DFT results

AMSET without the carriers' screening of phonons (r2SCAN's bands fitted to HSE06's, with spin-orbit coupling) gives TiAuIn [F-43m] (temperature: 300, bands: hse06, carriers: holes, doping: 19) an inverse hole lifetime due to polar phonons in the impurity-free crystal at 300 K of 13.7 per ps, a thermoelectric power from AMSET for 10¹⁹ holes/cm³ at 300 K of 488 μV/K and an AMSET p-type PF_best/PF_worst at 300 K and the optimal doping for the best axis of 1.0. AMSET (r2SCAN's bands fitted to HSE06's, with spin-orbit coupling) gives BN [P6<sub>3</sub>/mmc] (temperature: 300, bands: hse06, carriers: holes, doping: 19) an inverse hole lifetime due to polar phonons in the impurity-free crystal at 300 K of 1.4 per ps and a thermoelectric power from AMSET for 10¹⁹ holes/cm³ at 300 K of 547 μV/K.